First-principles data

Crystal & Space group & System & observed & Method & Remark & Result \\
\hline
A15 Mo3Os & Pm-3n & (210) surface & - & r2SCAN & - & vacuum work function 4.48 eV \\
Tb$_3$As$_2$S & C2/m & - & - & r2SCAN+rVV10 & - & shear modulus 61 GPa; tensile modulus 150 GPa \\
hexagonal GeSb4Te7 & P-3m1 & - & density 6.503 g/cm³ (trigonal, calculated from lattice parameters) & r2SCAN+D4 & - & calculated density 6.30 g/cm³; energy above the convex hull of competing phases 4 meV/atom \\
NaSn4S8 & C2/m & - & - & r2SCAN+rVV10 & - & bulk modulus 29 GPa \\
AgIn$_5$Te$_8$ & P$\bar{4}$2m & - & - & r2SCAN & - & bulk modulus 26 GPa \\
vacancy-ordered double perovskite Cs2WCl6 & Fm-3m & - & - & r2SCAN+rVV10 & - & bulk modulus 16 GPa \\
GeO$_2$ (germanium dioxide) & I$\bar{4}$3m & - & - & r2SCAN & - & d$_h$ 0.0 pC/N; maximum shear piezoelectric coefficient 10.6 pC/N; k²_max (thickness-shear mode) 5.2 % \\
Rb2NaNbS4 & Fddd & - & - & an independent-particle absorption spectrum (r2SCAN+rVV10, shifted to HSE06's gap) & - & calculated optical absorption edge minus bandgap 0.20 eV; optical birefringence at 589 nm 0.034; index of refraction at 589 nm 2.10 \\
Ba3Si2As4 & C2/c & - & - & an optimally tuned hybrid (PBE-based) & - & tuned fraction of short-range exact exchange 27.7 %; spread Ω of the Wannier function used in the optimal tuning 3.89 Å² \\
Be$_2$Si$_2$AsP$_3$ & C2 & - & - & HSE06 & - & calculated minimum vertical gap between the valence and conduction bands 1.77 eV \\
zinc-blende GeSi & - & - & Si0.5Ge0.5 (alloy, amorphous): optical gap 1.45 eV (film, hydrogenated a-Si,Ge:H, about 50 at.% Ge, glow discharge, Tauc plot) & G0W0 with spin-orbit coupling & - & calculated electronic band gap 1.20 eV \\
LiSnAs & R$\bar{3}$m & - & - & r2SCAN+rVV10, from the Fermi surface & - & average unscreened plasma frequency 0.49 eV \\
chalcopyrite-type zinc tin antimonide & - & - & - & r2SCAN & - & electronic part of the relative permittivity at the r²SCAN level 18.05 \\
GaAlSbAs & R3m & - & - & r2SCAN+rVV10 & - & shear modulus 37 GPa; tensile modulus 93 GPa \\
rock-salt strontium polonide & - & - & - & HSE06 & - & lattice thermal conductivity along the most conductive direction at room temperature from the Boltzmann transport equation with HSE06 5.59 W m⁻¹ K⁻¹; HSE06 gain in phonon thermal conductivity at room temperature on removing isotope scattering 0.1 % \\
HfBi & Cmcm & - & - & vdW-DF3-opt2 & - & calculated electronic band gap 0.00 eV \\
As$_2$OSe$_2$ & P$\bar{1}$ & temperature: 300, mass of: Se, mass: 32.1 & - & Boltzmann equation in r2SCAN+rVV10, with Se's mass set to 32.1 & - & orientation-averaged phonon thermal conductivity at room temperature from the Boltzmann transport equation using r²SCAN and a modified mass for one element 1.58 W m⁻¹ K⁻¹; lattice thermal conductivity along the most conductive direction at room temperature (BTE, r2SCAN, atomic mass of one element changed) 2.34 W m⁻¹ K⁻¹; lowest directional κ$_L$ at room temperature (r2SCAN, phonon BTE, mass of one element altered) 0.93 W m⁻¹ K⁻¹; ratio of maximum to minimum directional lattice thermal conductivity at room temperature from the Boltzmann transport equation with r2SCAN and an altered atomic mass for one element 2.50; mean phonon thermal conductivity of the isotopically pure crystal at room temperature from the Boltzmann transport equation in r2SCAN, with the mass of one element altered 1.59 W m⁻¹ K⁻¹; average phonon linewidth-to-frequency ratio at room temperature from the r2SCAN Boltzmann transport equation with the mass of one element modified 2.40 % \\
BaZn$_2$O$_3$ & Cmc2$_1$ & - & - & TASK & - & TASK-calculated energy separation between the lowest direct gap and the fundamental gap 0.00 eV \\
SbO(AsO$_4$) & P2$_1$2$_1$2$_1$ & - & - & HSEsol & - & net magnetization 0.00 μB per atom \\
Ac5Pt2O12 & C2/m & - & - & r2SCAN & - & heat of formation -2.67 eV/atom \\
BaLa$_2$MnS$_5$ & I4/mcm & - & - & r2SCAN with the gap of HSE06, with independent particles & - & film k at 248 nm 1.25; optical constant n of the film at a wavelength of 248 nm 2.75 \\
Er$_6$MnTe$_2$ & P$\bar{6}$2m & - & - & r2SCAN & 4f moments left out & largest atomic magnetic moment 3.38 Bohr magnetons; spontaneous magnetization 0.05 T; modulus of the electron spin polarization P(E$_F$) 22 %; E(lowest non-FM order) − E(FM) 42 meV per magnetic atom \\
BiIn$_3$S$_6$ & P2$_1$/m & - & - & HSE06 & - & net magnetization 0.00 μB per atom \\
MgAl$_2$GeN$_4$ & I$\bar{4}$2m & - & - & r2SCAN & - & energy separation to the next conduction band at the CBM 0.15 eV; minimum splitting between the top two valence bands near the VBM 0.00 eV; lowest hole effective mass in any crystal direction 1.99 m_e; largest principal effective mass of holes 2.00 m_e; abs(E$_v$↑ − E$_v$↓) 0.00 eV; splitting between the top two valence bands at the VBM 0.00 eV \\